Calculated properties

H₂O(ads) → OH(ads) + H(ads) on acetylacetonate-covered Ru(101̄5) (1.8 ligands/nm²), 1.69 nm² cell, acac: acetylacetonate by r²SCAN+rVV10//rev-vdW-DF2 (remark: the same calculation in rev-vdW-DF2 missed its lab check on clean surfaces' barriers) → activation barrier from the adsorbed reactant 1.11 eV
CF₃C(O)₂CHC(CF₃)O* dissociation into CHC(CF₃)O* and CF₃C(O)O* on Rh(100) by r²SCAN+rVV10//rev-vdW-DF2 (remark: the same calculation in rev-vdW-DF2 missed its lab check) → activation barrier from the adsorbed reactant 0.67 eV
CH₂C(CH)NH₂* dissociating to CH₂C(CH)NH* + H* on Al/Cu-terminated θ-CuAl₂(101) by r²SCAN+rVV10//rev-vdW-DF2 (remark: the same calculation in rev-vdW-DF2 missed its lab check; the surface itself rearranges) → activation barrier from the adsorbed reactant 1.23 eV
decomposition of Si₃H₈* to SiH₃SiH₂SiH₂* + H* over silicon-terminated tetragonal MoSi₂(112) with preadsorbed chlorine (8.1 atoms/nm²), in-plane cell area 1.24 nm² by optB88-vdW//rev-vdW-DF2 (remark: the same calculation in rev-vdW-DF2 missed its lab check on clean surfaces' barriers; the surface itself rearranges; the layer has a lower arrangement that the search missed; the layer rearranges into a higher form than its reference, and a lower one may exist; may include a further rebuilding of the surface) → activation barrier from the adsorbed reactant 1.78 eV
the reaction cyclo[C(CH2CH3)CH2CH2CH2CH]* → cyclo[C(CH2CH3)CH2CH2CHCH]* + H* on Co/Si-terminated CoSi2(110) by rev-vdW-DF2 (remark: this method missed its lab check) → activation barrier from the adsorbed reactant 0.76 eV, energy of the transition state relative to the gas-phase reactant -0.44 eV
surface reaction MoOCl₃_ads → MoOCl₂_ads + Cl_ads on Mo(110) with 23.2 × 10¹⁴ cm⁻² of preadsorbed B, in-plane cell area 1.12 nm² by RPBE//rev-vdW-DF2 → activation barrier from the adsorbed reactant 0.22 eV, energy of the transition state relative to the gas-phase reactant -1.37 eV, energy of the transition state less that on the clean surface, both relative to the gas 1.64 eV
the reaction AlH(Me-amd)* → AlH* + Me-amd* on Al-terminated NiAl(100), Me-amd: N,N'-dimethylacetamidinate by RPBE//rev-vdW-DF2 → activation barrier from the adsorbed reactant 0.45 eV
dissociation of adsorbed CH₃CHCHC into adsorbed CH₃CCHC and H on the Al/Ru-terminated RuAl(110) surface by r²SCAN+rVV10//rev-vdW-DF2 (remark: the same calculation in rev-vdW-DF2 missed its lab check; the slab's lower magnetic state isn't used) → activation barrier from the adsorbed reactant 0.62 eV
reaction Hf(NH3)Cp2Cl2* → HfCp2Cl2* + NH3* on Hf/N-terminated HfN(100) by r²SCAN+rVV10//rev-vdW-DF2 (remark: the same calculation in rev-vdW-DF2 missed its lab check; only an estimate, as no saddle converged) → activation barrier from the adsorbed reactant 0.16 eV
surface reaction SiH₂Cl₂_ad → SiH₂Cl_ad + Cl_ad on Si-terminated TaSi₂(101̄2) in the presence of 15.7 coadsorbed F per nm², in-plane cell area 1.53 nm² by RPBE//rev-vdW-DF2 (remark: the surface itself rearranges; the layer rearranges into a lower form than its reference; it may split as it lands; the layer has a lower arrangement that the search missed; counts from the reactant's rearranged layer; the top may be too high, as its layer is in a higher form than the reactant's; the search may have missed a lower arrangement of the layer; may include a further rebuilding of the surface; the reactant is unbound in this method, so this means little) → activation barrier from the adsorbed reactant 3.76 eV
the reaction Ti(CH3)Cl3* → TiCl3* + CH3* on Si-terminated C54-TiSi2(111) precovered with 8.8 Si per nm², 1.36 nm² cell by optB88-vdW//rev-vdW-DF2 (remark: the same calculation in rev-vdW-DF2 missed its lab check on clean surfaces' barriers) → activation barrier from the adsorbed reactant 0.27 eV, energy of the transition state relative to the gas-phase reactant -0.34 eV, energy of the transition state less that on the clean surface, both relative to the gas 0.60 eV
decomposition of WO₂Cl₂* to WO₂Cl* + Cl* over silicon-terminated tetragonal WSi₂(112) with preadsorbed oxygen (12.1 atoms/nm²), in-plane cell area 1.24 nm² by rev-vdW-DF2 (remark: this method missed its lab check on clean surfaces' barriers; the surface itself rearranges; the layer rearranges into a higher form than its reference, and a lower one may exist; an adsorbed state may be short-lived; it may split as it lands; the saddle has no imaginary mode on a rigid slab; may include a further rebuilding of the surface) → activation barrier from the adsorbed reactant 1.16 eV
elementary step Zr(CH₃C(CH₂)CH₃)I3* → ZrI₃* + CH₃C(CH₂)CH₃* on Al-terminated D0_23 ZrAl₃(110) by RPBE//rev-vdW-DF2 (remark: only an estimate, as no saddle converged) → activation barrier from the adsorbed reactant 0.47 eV
reaction Ir(EtCp)(cod)* → Ir(cod)* + (EtCp)* on Ir(211) precovered with 1.1 (EtCp) per nm², 1.82 nm² cell, cod: 1,5-cyclooctadiene by r²SCAN+rVV10//rev-vdW-DF2 (remark: the same calculation in rev-vdW-DF2 missed its lab check on clean surfaces' barriers; the layer rearranges into a higher form than its reference, and a lower one may exist; an adsorbate's ring lies on the surface, and has nearly left its metal; the barrier may be far too high, as the path may not begin at the reactant's lowest pose; the search may have missed a lower arrangement of the layer; the path may rise further; only an estimate, as no saddle converged) → activation barrier from the adsorbed reactant 3.56 eV
elementary step SiFN(CH₃)₂* → N(CH₃)₂* + SiF* on Ti₅Si₃(0001) with mixed Si/Ti termination by RPBE//rev-vdW-DF2 (remark: the program warned about an electronic state) → activation barrier from the adsorbed reactant 1.36 eV
reaction cyclo[CH₂CH₂CH₂CHCH]* → cyclo[CH₂CH₂CHCHCH]* + H* on Ni/Si-terminated NiSi(010) (axes b < a < c) by RPBE//rev-vdW-DF2 (remark: the saddle has no imaginary mode on a rigid slab; the barrier may be too low, as DFT didn't follow the whole path) → activation barrier from the adsorbed reactant 1.31 eV, energy of the transition state relative to the gas-phase reactant 0.49 eV
SiF₄* ⟶ SiF₃* + F* on the Si-terminated ZrSi₂(021) surface (c < a < b) by RPBE//rev-vdW-DF2 (remark: DFT didn't follow the whole path) → activation barrier from the adsorbed reactant 0.59 eV, energy of the transition state relative to the gas-phase reactant 0.67 eV
the reaction SiH2Cl2* → SiH2Cl* + Cl* on Si-terminated NbSi2(10-12) precovered with 16.9 Nb per nm², 1.53 nm² cell by RPBE//rev-vdW-DF2 (remark: the surface itself rearranges; an adsorbed state may be short-lived; it may split as it lands; the layer has a lower arrangement that the search missed; the layer is metastable; further bonds break past the saddle) → activation barrier from the adsorbed reactant 0.01 eV
reaction Ni(CH2CHCH2)2* → Ni(CH2CHCH2)(CH2CCH2)* + H* on Ni-terminated δ-Ni2Si(100) (axes b < a < c) precovered with 7.6 H per nm², in-plane cell area 1.05 nm² by RPBE//rev-vdW-DF2 (remark: the layer rearranges into a higher form than its reference, and a lower one may exist; the barrier may be too low, as DFT didn't follow the whole path) → activation barrier from the adsorbed reactant 1.10 eV, energy of the transition state relative to the gas-phase reactant 0.40 eV
cyclo[CH₂CH₂CH₂CH₂CH₂]* → cyclo[CH₂CH₂CH₂CH₂CH]* + H* on the Al/Cu-terminated η2-CuAl(001) surface (axes b < c < a) by rev-vdW-DF2 (remark: this method missed its lab check) → activation barrier from the adsorbed reactant 1.25 eV, energy of the transition state relative to the gas-phase reactant 0.84 eV